Calculations on GeSiCSn (R3m) with r²SCAN yield a density of electronic states g(E) within roughly 0.2 eV on either side of the Fermi level of 0.023 states/eV per atom.

Calculations on LaRhGe3 (I4mm) with r²SCAN yield a density of electronic states g(E) within roughly 0.2 eV on either side of the Fermi level of 0.313 states/eV per atom.

Calculations on the (10$\bar{1}$0) face of hexagonal close-packed Pd (film 4.8 angstroms in thickness) with GGA-PBE yield a density of electronic states g(E) within roughly 0.2 eV on either side of the Fermi level of 1.878 states/eV per atom.

Calculations on the (001) face of cubic RuO$_{2}$ (Pa$\bar{3}$) (film 9.6 angstroms in thickness) with GGA-PBEsol yield a density of electronic states g(E) within roughly 0.2 eV on either side of the Fermi level of 0.468 states/eV per atom.

Calculations on the (100) surface of WMoSi4 (C2/m) (15.7 Å film) with optB88-vdW yield a density of electronic states g(E) within roughly 0.2 eV on either side of the Fermi level of 0.281 states/eV per atom.

Calculations on the (010) face of monoclinic PtNiGeSi (P2$_{1}$/m) (film 7.1 angstroms in thickness) with GGA-PBE yield a density of electronic states g(E) within roughly 0.2 eV on either side of the Fermi level of 0.441 states/eV per atom.

With GGA-PBEsol, we obtain for the (001) face of cubic PbBi (Fm$\bar{3}$m) (film 12.8 angstroms in thickness) (remark: doubtful) a density of electronic states g(E) within roughly 0.2 eV on either side of the Fermi level of 0.598 states/eV per atom.

With GGA-PBEsol, we obtain for the (001) surface of W2C (Pbcn) (5.2 Å film) (remark: doubtful) a density of electronic states g(E) within roughly 0.2 eV on either side of the Fermi level of 0.361 states/eV per atom.

With RPBE, we obtain for the (111) face of L12 ZnPt$_{3}$ (Pm$\bar{3}$m) (film 4.5 angstroms in thickness) a density of electronic states g(E) within roughly 0.2 eV on either side of the Fermi level of 1.123 states/eV per atom.

Calculations on the (100) surface of Ni2Cu3 (C2/m) (10.8 Å film) with LDA (remark: doubtful) yield a density of electronic states g(E) within roughly 0.2 eV on either side of the Fermi level of 0.929 states/eV per atom.

Calculations on a 2D slab of rhombohedral ZnGe$_{2}$SiTe$_{2}$ (R3m) (1 ML) with PBE+D3(BJ) (remark: doubtful) yield a density of electronic states g(E) within roughly 0.2 eV on either side of the Fermi level of 0.247 states/eV per atom.

With r²SCAN, we obtain for the (100) surface of YIr2Si2 (I4/mmm) (12.0 Å film) a density of electronic states g(E) within roughly 0.2 eV on either side of the Fermi level of 0.471 states/eV per atom.

Calculations on the (11-20) surface of delafossite PdCoO2 (R-3m) (8.6 Å film) with GGA-PBEsol yield a density of electronic states g(E) within roughly 0.2 eV on either side of the Fermi level of 0.622 states/eV per atom.

Calculations on orthorhombic MnRuP$_{2}$ (Pmn2$_{1}$) with GGA-PBEsol yield a density of electronic states g(E) within roughly 0.2 eV on either side of the Fermi level of 0.573 states/eV per atom.

With GGA-PBEsol, we obtain for the (010) face of orthorhombic WNbO$_{4}$ (Cmmm) (film 7.0 angstroms in thickness) a density of electronic states g(E) within roughly 0.2 eV on either side of the Fermi level of 0.448 states/eV per atom.

With r²SCAN, we obtain for the (110) surface of PtCu2 (Immm) (10.9 Å film) a density of electronic states g(E) within roughly 0.2 eV on either side of the Fermi level of 0.378 states/eV per atom.

Calculations on the (001) face of tetragonal HfTa$_{2}$C$_{3}$ (I4/mmm) (film 20.2 angstroms in thickness) with r²SCAN yield a density of electronic states g(E) within roughly 0.2 eV on either side of the Fermi level of 0.307 states/eV per atom.

With r²SCAN, we obtain for the (100) surface of TaRuN (P4/nmm) (7.6 Å film) a density of electronic states g(E) within roughly 0.2 eV on either side of the Fermi level of 0.475 states/eV per atom.

With GGA-PBE, we obtain for the (010) face of orthorhombic Ca$_{2}$AgSi (Amm2) (film 3.9 angstroms in thickness) a density of electronic states g(E) within roughly 0.2 eV on either side of the Fermi level of 0.709 states/eV per atom.

With GGA-PBE, we obtain for a film with its surfaces parallel to the (001) planes of LaSe (thickness of about 9 Å, with substitution of the outermost La by Lu) a density of electronic states g(E) within roughly 0.2 eV on either side of the Fermi level of 0.446 states/eV per atom.

With GGA-PBEsol, we obtain for LaNi2SiGe (I4mm) a density of electronic states g(E) within roughly 0.2 eV on either side of the Fermi level of 0.781 states/eV per atom.

With GGA-PBEsol, we obtain for orthorhombic PdNiGe$_{2}$ (Pmc2$_{1}$) a density of electronic states g(E) within roughly 0.2 eV on either side of the Fermi level of 0.303 states/eV per atom.

With GGA-PBEsol, we obtain for the (010) face of orthorhombic HfWO$_{4}$ (Pmmm) (film 17.1 angstroms in thickness) a density of electronic states g(E) within roughly 0.2 eV on either side of the Fermi level of 0.635 states/eV per atom.

Calculations on the (110) face of cubic TiCo$_{2}$Hg (Fm$\bar{3}$m) (film 8.6 angstroms in thickness) with LDA yield a density of electronic states g(E) within roughly 0.2 eV on either side of the Fermi level of 0.985 states/eV per atom.